Computed values

compound  symmetry  case  functional  work of adhesion to Ag(111) by a learned potential, on a structure that it relaxed and DFT didn't [J/m²]  wetting ratio with Ag(111) by a learned potential, on a structure that it relaxed and DFT didn't  energy of the interface with Ag(111) by a learned potential, on a structure that it relaxed and DFT didn't [J/m²]
YWC2  Pnma  partner: Ag(111), face: (0 0 1)  a learned potential, on a structure that it relaxed and DFT didn't  2.06  0.84  1.46